DFT (r2SCAN) gives Ti at the symmetric [1-100] tilt grain boundary with (11-22) boundary plane in hcp Ru (one solute atom per 0.95 nm²) (remark: only its sign was checked against measurements; the host has moments that may be an artifact) a Rice-Wang change in the work of separation per solute atom (negative if embrittling) (solute left where the cleavage finds it) of -0.18 eV and a change in the work of separation per area (solute left where the cleavage finds it) of -0.03 J/m².
DFT (r2SCAN) gives Cu-doped Ir Σ5 (310)[001] symmetric tilt grain boundary (fcc) (one solute atom per 0.94 nm²) (remark: only its sign was checked against measurements) a Rice-Wang change in the work of separation per solute atom (negative if embrittling) (solute left where the cleavage finds it) of -0.31 eV and a change in the work of separation per area (solute left where the cleavage finds it) of -0.05 J/m².
DFT (PBEsol) gives F at the Σ5 (310)[001] symmetric tilt grain boundary in bcc Mo (one solute atom per 0.78 nm²) (remark: only its sign in r2SCAN was checked against measurements) a Rice-Wang change in the work of separation per solute atom (negative if embrittling) (solute left where the cleavage finds it) of -3.36 eV.
RPBE gives Co at the Σ13 (431)[-111] symmetric tilt grain boundary in fcc Cu (one solute atom per 0.98 nm²) (remark: only its sign in r2SCAN was checked against measurements) a Rice-Wang change in the work of separation per solute atom (negative if embrittling) (solute at its most stable site on either fracture surface) of -0.11 eV.